Computed values

- FePt<sub>2</sub> (I4/mmm), (102) surface plane: r²SCAN work function Φ 4.88 eV
- BaPd<sub>2</sub>Au<sub>3</sub> (P6/mmm), (11-20) surface plane: r²SCAN work function Φ 4.13 eV
- Pd5PbSb (P4/mmm), (100) surface: r²SCAN work function Φ 4.19 eV
- TaNi<sub>2</sub>Ru (Cmcm), (041) surface plane: r²SCAN work function Φ 4.85 eV
- FeIr<sub>5</sub> (Cmmm), (151) surface plane: r²SCAN work function Φ 5.16 eV
- LiTi<sub>2</sub>Ir<sub>3</sub> (P-3m1), (02-21) surface plane: r²SCAN work function Φ 4.19 eV
- NdPt<sub>3</sub>Ga<sub>2</sub> (P6/mmm), (21-32) surface plane: r²SCAN work function Φ 4.13 eV
- Sc<sub>5</sub>As<sub>4</sub>Te (P6<sub>3</sub>/mmc), (10-12) surface plane: r2SCAN+rVV10 work function Φ 3.87 eV
- Ag<sub>5</sub>Au<sub>4</sub>Zn<sub>2</sub> (C2/m), (20-5) surface plane: r²SCAN work function Φ 4.45 eV
- Zr<sub>2</sub>CoNi (Fm-3m), (111) surface plane: r²SCAN work function Φ 3.30 eV
- Pd8AgAu2 (C2/m), (31-1) surface: r²SCAN work function Φ 4.93 eV
- Ca3TlN (Pm-3m), (111) surface: r²SCAN work function Φ 3.40 eV